Computed values

Compound  Space group  Functional  Result
AlCuPd2  P4/mmm  r2SCAN  cell volume per atom 13.6 Å3/atom
WVKCl6  P312  r2SCAN+U+rVV10  maximum on-site magnetic moment 2.48 μ_B; saturation magnetization 0.00 T; energy by which FM order is favored over the best competing order -6 meV per magnetic atom